When C₁₂H₁₀Cl₂CsN₂O₄ (P-1) is calculated with hybrid DFT (HSE06), the calculated band gap is 0.8 eV.

We ran DFT (r2SCAN) on In₃MgLa₂ (Fmmm) and found that its states at the Fermi level is 0.61 per eV per atom.